First-principles data

Calculations on Cl substituting for S in NbWS2Se2 (space group P-6m2) (1 in 8) with LDA yield a density of states within about 0.4 eV of the Fermi energy of 0.469 states/eV per atom.

Calculations on F$_\text{i}^{0}$ in zinc-blende SnGe (in the tin-rich limit, using a cell of 32 atoms) with GGA-PBE yield a defect formation energy of -2.0 eV.

Calculations on N$_\text{Se}$ (site 2 of 2) in Cd2 S1 Se1 (space group P$\bar{4}$m2) (1 out of 6) with GGA-PBEsol yield a lattice parameter a of 4.155 Å, a c lattice constant of 17.56 Å, an average distance from the dopant site to its 4 nearest neighbors of 2.163 Å and a change in cell volume per atom of -4.761 %.

With GGA-PBEsol, we obtain for a (001) slab of Au1 Ga1 (thickness ~13 Å, Zn replacing the outermost Ga atoms) a density of states within about 0.2 eV of the Fermi energy of 0.283 states/eV per atom.

Calculations on the (100) surface of Mo1 Si4 W1 (space group C2/m) (t$_{film}$ = 7.8 Å) with GGA-PBEsol yield a work function φ of 4.5 eV.

Calculations on the (110) surface of cubic BAs (space group F$\bar{4}$3m) (t$_{film}$ = 6.7 Å) with GGA-PBEsol yield a CBM depth below vacuum of 4.9 eV.

With optB88-vdW, we obtain for the (100) surface of As1 Cu1 Si1 Zr1 (space group P4/nmm) (t$_{film}$ = 5.5 Å) (remark: doubtful: the k-mesh, or the interpolation on it, may be too coarse) a density of states within about 0.2 eV of the Fermi energy of 0.615 states/eV per atom.

With PBE+D3(BJ), we obtain for the (100) surface of Al5P4As (space group I-4) (17.4 Å film) an E$_{vac}$ − E$_{VBM}$ of 5.2 eV.

Calculations on Cd3 Mg1 Te4 (space group R3m) with GGA-PBEsol yield a V/N of 34 Å^3/atom.

With GGA-PBEsol, we obtain for Ga substituting for Sn in Cs2SnI6 (space group Fm-3m) (1 in 4) a substitution energy of 0.7 eV.

Calculations on a 2D slab of 3R-WS$_{2}$ (5 monolayers) with r2SCAN+rVV10 (remark: doubtful) yield a CBM depth below vacuum of 4.0 eV.

With GGA-PBEsol, we obtain for the (110) surface of Mn1 S1 (space group Fm$\bar{3}$m) (t$_{film}$ = 6.8 Å) a total magnetic moment per atom of 1.8 μB per atom.

Calculations on Ga substituting for Si (site 4 of 5) in Co4NiSi10 (space group C2/m) (1 in 30) with LDA yield a density of states within about 0.4 eV of the Fermi energy of 0.318 states/eV per atom.

Calculations on As1 I1 Mg2 (space group R3m) with r²SCAN yield a calculated E$_{g}$ (direct) of 1.192 eV.

Calculations on the (111) surface of fluorite-type BaCl$_{2}$ (t$_{film}$ = 12.8 Å) with PBE0@PBE yield an E$_{vac}$ − E$_{VBM}$ of 8.5 eV.

With GGA-PBE, we obtain for the (110) surface of thortveitite-type Mg$_{2}$As$_{2}$O$_{7}$ (t$_{film}$ = 5.1 Å) a calculated E$_{g}$ (direct) of 3.416 eV.

With GGA-PBEsol, we obtain for Cd1 O2 Zn1 (space group Pmn2$_{1}$) a lattice parameter a of 3.377 Å, a b-axis lattice constant of 6.084 Å, a c lattice constant of 5.320 Å, a volumetric mass density of 6.375 g/cm^3, a mean NN distance of 2.015 Å and a minimum interatomic distance of 1.948 Å.

Calculations on a (110) slab of In1 Sb1 (thickness ~9 Å, As replacing the outermost Sb atoms) with r²SCAN yield an E$_{vac}$ − E$_{VBM}$ of 5.0 eV.

Calculations on Si$_\text{Ge}$ in Ge (1 out of 32) with r²SCAN yield a substitution energy of 0.0 eV.

With PBEsol+D3(BJ), we obtain for a 2D slab of Bi3 Sb1 Se2 Te4 (space group Cm) (2 monolayers) (remark: doubtful) a CBM depth below vacuum of 5.5 eV.

Calculations on Ge4 Pb1 Si2 Sn1 (space group Cm) with PET-OMAD-S (machine-learned potential) yield a heat of formation of 0.1 eV/atom.

Calculations on Zn$_\text{Sc}^{0}$ in Mg1 S8 Sc4 Zn1 (space group F$\bar{4}$3m) (28-site supercell, all Δμ = 0 relative to the elemental phases) with LDA (remark: doubtful: it includes the strain energy of another functional's geometry) yield a defect formation energy of 5.2 eV.

With GGA-PBE, we obtain for the (11$\bar{2}$0) surface of N2 Si1 Zn1 (space group R$\bar{3}$m) (t$_{film}$ = 5.7 Å) a CBM depth below vacuum of 4.3 eV.

Calculations on N substituting for O (site 2 of 4) in GeSi3O8 (space group C2) (12.5% N) with HSE06@PBE yield a calculated ε(lowest unoccupied) − ε(highest occupied) of 3.060 eV, a net μ$_{spin}$ per cell of 1 μ_B and a maximum local spin moment of 0.296 μ_B.